Measurements on As2S3 (amorphous) find an optical gap of 2.4 eV (optical absorption and photoconductivity). Measurements on As2S3 (phase not stated) find a smallest direct gap of 2.9 eV (single crystal, 10 K, strong direct-transition edge, optical absorption).
Q: What does GW (G0W0 from r²SCAN) give for As2S3 (C2/m)?
A: The calculated min. direct gap is 1.57 eV, the quasiparticle residue at the top of the valence band is 0.75, the renormalisation factor Z at the conduction-band minimum is 0.77, the calculated E_gap with SO coupling is 1.42 eV and the calculated SOC-corrected minimum direct gap is 1.56 eV.

Task: estimate the HSE06 result for KLi6RuO6 (R-3m).
Answer: calculated min. direct gap 3.30 eV